DFT results

At the HSE06 (relaxed in HSE06) + transition-state theory with r²SCAN prefactors level, V_O in a-InGaZnO4 (mean over sites) (remark: a learned potential made the glass; not checked against measurements) shows a log10 rate constant (s⁻¹) at 100 °C for the lowest-barrier vacancy migration step, q = +2 of 4.4, a log10 rate constant (s⁻¹) at 250 °C for the lowest-barrier vacancy migration step, q = +2 of 6.9 and a log10 rate constant (s⁻¹) at 400 °C for the lowest-barrier vacancy migration step, q = +2 of 8.3.